Calculations on the aqueous [Ru(NH<sub>2</sub>OH)(OH)(H<sub>2</sub>O)<sub>4</sub>]²⁺ ion (octahedral, doublet, ligand bound by 1 amine N, protonated at O on N; ligand, in any protonation state: hydroxylamine) with ωB97M-V/SMD//B3LYP-D4 with no outer waters yield a Ru charge in Knizia's intrinsic atomic orbital scheme of 1.31 e, a partial charge of the coordinated NH<sub>2</sub>OH group in the intrinsic atomic orbital basis of 0.32 e, a mean IAO fragment charge per aquo ligand of 0.20 e, an IAO charge on the hydroxide ligand of -0.45 e, an intrinsic atomic orbital (IAO) charge of the most positive hydrogen of 0.450 e and an electron spin population at the ruthenium centre of 0.84. Calculations on [Ru(HO<sub>2</sub>)<sub>2</sub>(H<sub>2</sub>O)<sub>4</sub>]+ in aqueous media (octahedral, doublet, ligand bound by 2 O, protonated at O ×2; ligand, in any protonation state: peroxide) with ωB97M-V/SMD//B3LYP-D4 with no outer waters yield a Ru charge in Knizia's intrinsic atomic orbital scheme of 1.29 e, an avg. IAO charge on a bound HO<sub>2</sub> ligand of -0.47 e, a mean IAO fragment charge per aquo ligand of 0.17 e, an intrinsic atomic orbital (IAO) charge of the most positive hydrogen of 0.442 e and an electron spin population at the ruthenium centre of 0.83. Calculations on Ru(HO<sub>2</sub>)(OH)<sub>4</sub>(H<sub>2</sub>O)⁻ (aq) (octahedral, triplet, ligand bound by 1 O, protonated at O; ligand, in any protonation state: peroxide) with ωB97M-V/SMD//B3LYP-D4 with no outer waters yield a Ru charge in Knizia's intrinsic atomic orbital scheme of 1.63 e, a partial charge of the coordinated HO<sub>2</sub> group in the intrinsic atomic orbital basis of -0.59 e, a mean partial charge per coordinated hydroxide in the intrinsic atomic orbital basis of -0.55 e, a sum of IAO atomic charges over the coordinated water molecule of 0.15 e, an intrinsic atomic orbital (IAO) charge of the most positive hydrogen of 0.436 e and an electron spin population at the ruthenium centre of 1.59. Calculations on [RuOF<sub>4</sub>(HF)](aq) (distorted octahedral, triplet) with ωB97M-V/SMD//B3LYP-D4 with no outer waters yield a Ru charge in Knizia's intrinsic atomic orbital scheme of 2.12 e, a mean IAO ligand charge ⟨q(F)⟩ of -0.49 e, a partial charge of the coordinated HF group in the intrinsic atomic orbital basis of 0.07 e, an intrinsic atomic orbital (IAO) partial charge of the oxo ligand of -0.21 e, an intrinsic atomic orbital (IAO) charge of the most positive hydrogen of 0.530 e and an electron spin population at the ruthenium centre of 1.34.